Calculated properties

compound; space group; system; theory; remark; result
LiGe3P3; Pbam, no. 55; -; r2SCAN meta-GGA; -; theoretical band gap 1.06 eV
CuPd2Ba3; Pnma, no. 62; -; r²SCAN+rVV10; -; average volume per atom 30.4 Å³ per atom
SnHgAg2Te3S; Cm, no. 8; -; r²SCAN+rVV10; -; lowest antisite pair formation energy 0.11 eV
NaCuIn2Te4; I-4; -; r²SCAN+rVV10; -; "hydrogenic donor binding energy 11.8 meV; hydrogenic donor radius 54.5 Å; static dielectric constant for point-charge screening 11.1"
clinopyroxene ZnSiO3; C2/c; -; TASK; -; theoretical difference between the minimum direct gap and the fundamental gap with the TASK functional 0.10 eV
HgAg2GeTe2Se2; C2, no. 5; -; r²SCAN+rVV10; -; average volume per atom 28.4 Å³ per atom
Ga16Cu15NaTe16S16; P1, no. 1; -; r²SCANh; -; theoretical band gap 1.62 eV
Co4MnTa; F-43m, no. 216; (111)-oriented surface; RPBE; on the Mn side of (111), O next to Mn, H to Co, Mn and Ta; "activation barrier Ea for dissociating gaseous H2O on the surface, calculated with the RPBE functional 0.32 eV; RPBE activation energy for H2O* dissociation 0.64 eV; H2O dissociation TS energy (RPBE) 0.32 eV"
Cu4La3Sb4; Immm, no. 71; (107)-oriented surface; r2SCAN meta-GGA; -; surface energy 0.59 J m⁻²
disodium metasilicate; Cmc21, no. 36; (100)-oriented surface; G0W0 from r²SCAN, with the vacuum from r²SCAN; -; "E_vac − E_CBM (G_0W_0) -0.63 eV; E_vac − E_VBM (G0W0, lowest-energy surface) 6.95 eV"
calcium monoaluminate; P21/m, no. 11; (010)-oriented surface; r2SCAN meta-GGA; -; ionization potential 5.61 eV
magnesium chromate(VI); C2/m, no. 12; -; r2SCAN meta-GGA; -; bulk modulus B 95 GPa